Computed values

| compound | space group | system | method | electronic density of states near the Fermi level (within about 0.4 eV) [states/eV per atom] |
|---|---|---|---|---|
| W₃GeSi₅ | Fmm2 | substitutional In impurity at the Si site (InSi) (next to 1 Ge, 4 Si and 5 W), dopant: In, 20% | optB88-vdW | 0.290 |
| HfTaAlC | P-3m1 | neutral Hf vacancy (VHf), 32-atom simulation cell | DFT (PBE) | 0.457 |